When the (101) surface of Sr3Al10Si2 (C2/m) is calculated with r2SCAN, the surface energy γ is 0.72 J/m².
When the (01-12) surface plane of trigonal MgPtCdGa (P-3m1, No. 164) is calculated with r2SCAN, the surface energy γ is 1.06 J/m².
We ran r2SCAN on the (12-32) surface of Ta4Nb3C6 (R3) and found that its surface energy γ is 1.89 J/m².
When the (101) surface of ScAlSF4 (P4/mmm) is calculated with r2SCAN, the surface energy γ is 0.66 J/m².
When the (001) surface plane of tetragonal Sr5Ir4As4Br2F4 (I4/mmm, No. 139) is calculated with r2SCAN, the surface energy γ is 0.08 J/m².
We ran r2SCAN on the (01-12) surface plane of rhombohedral lanthanum yttriate (LaYO3) (R-3, No. 148) and found that its surface energy γ is 1.02 J/m².
When the (103) surface plane of tetragonal TiNi2Si2 (I4/mmm, No. 139) is calculated with r2SCAN, the surface energy γ is 1.71 J/m².
When the (10-14) surface plane of rhombohedral Hf2W3Al (R-3m, No. 166) is calculated with r2SCAN, the surface energy γ is 2.64 J/m².
When the (011) surface plane of triclinic La8RuTa7O31N (P1, No. 1) is calculated with r2SCAN, the surface energy γ is 1.19 J/m².
When the (110) surface plane of tetragonal ordered TiFe2Ge0.5Si0.5 (P4/mmm, No. 123) (no spin) is calculated with PBEsol (remark: may be polar), the surface energy γ is 3.30 J/m².
We ran r2SCAN on the (113) surface plane of monoclinic LaTa3N6 (P2_1/m, No. 11) and found that its surface energy γ is 1.23 J/m².
When the (0001) surface plane of hexagonal HgZr4N3 (P6_3/mmc, No. 194) is calculated with r2SCAN, the surface energy γ is 1.66 J/m².
We ran r2SCAN on the (201) surface plane of orthorhombic NaHfO(AsO4) (Pna2_1, No. 33) and found that its surface energy γ is 0.99 J/m².
When the (112) surface of Mg16Hf15TiN32 (P-4m2) is calculated with r2SCAN, the surface energy γ is 2.30 J/m².
We ran r2SCAN on the (310) surface of Ag3TaTe4 (P-43m) (remark: may be polar) and found that its surface energy γ is 0.41 J/m².
When the (11-20) surface of GdRu15RhGe15 (R3) is calculated with r2SCAN, the surface energy γ is 1.56 J/m².
We ran r2SCAN+rVV10 on the (110) surface plane of tetragonal H2SiCO (P4/m, No. 83) and found that its surface energy γ is 0.13 J/m².
When the (111) surface plane of monoclinic NaGdAg3Ir3(SO4)8 (C2, No. 5) is calculated with r2SCAN, the surface energy γ is 0.61 J/m².
We ran r2SCAN on the (10-13) surface plane of hexagonal ordered In0.5Al0.5Te (P6_3mc, No. 186) (remark: may be polar) and found that its surface energy γ is 0.43 J/m².
When the (10-10) surface plane of trigonal lead disulfide (PbS2) (P-3m1, No. 164) is calculated with r2SCAN+rVV10, the surface energy γ is 0.25 J/m².
As measured, SiC (hexagonal, P63mc) has a mean surface energy of 3 J/m². When the (210) surface of SiC (Pa-3) is calculated with r2SCAN, the surface energy γ is 2.01 J/m².
We ran r2SCAN on the (11-21) surface plane of hexagonal RuAl2 (P6_222, No. 180) and found that its surface energy γ is 2.07 J/m².
When the (10-2) surface plane of triclinic GdIn7TeSe19 (P1, No. 1) is calculated with r2SCAN+rVV10, the surface energy γ is 0.24 J/m².
We ran r2SCAN on the (101) surface plane of orthorhombic Ca2Ga2O5 (Ima2, No. 46) (remark: may be polar) and found that its surface energy γ is 1.54 J/m².
We ran r2SCAN+rVV10 on the (110) surface plane of tetragonal lithium beryllium silicate (Li2BeSiO4) (I-42m, No. 121) (remark: may be polar) and found that its surface energy γ is 2.77 J/m².
When the (211) surface plane of tetragonal PbAu2O4 (I4_1/a, No. 88) is calculated with r2SCAN, the surface energy γ is 0.90 J/m².
When the (11-22) surface plane of hexagonal YZn2 (P6/mmm, No. 191) is calculated with r2SCAN (remark: perhaps lowered by a distortion), the surface energy γ is 1.17 J/m².
We ran r2SCAN on the (312) surface of Nb6PdAu (Pm-3) and found that its surface energy γ is 2.42 J/m².
When the (01-1) surface plane of triclinic (C3AsN3BrF7)(C3AsN3F8)3 (P1, No. 1) is calculated with r2SCAN+rVV10, the surface energy γ is 0.12 J/m².
We ran r2SCAN+rVV10 on the (201) surface plane of orthorhombic ordered InSb0.5As0.5 (P2_12_12_1, No. 19) and found that its surface energy γ is 0.52 J/m².
When the (110) surface of BaPd2Si2 (P4/mmm) is calculated with r2SCAN, the surface energy γ is 0.93 J/m².
When the (31-1) surface plane of monoclinic ordered CdSnSb1.5As0.5 (C2, No. 5) is calculated with r2SCAN+rVV10, the surface energy γ is 0.54 J/m².